DFT results

InGaAl₂O₆ (indium gallium aluminum oxide) (space group R3); DFT-PBEsol; elastic constant C<sub>13</sub> 115.5 GPa; elastic constant C<sub>33</sub> 336.4 GPa; elastic constant C<sub>44</sub> 84.86 GPa; Poisson's ratio (Hill) 0.293; longitudinal acoustic velocity (polycrystalline average) 7.768 km s⁻¹; transverse elastic wave velocity in the polycrystal 4.203 km s⁻¹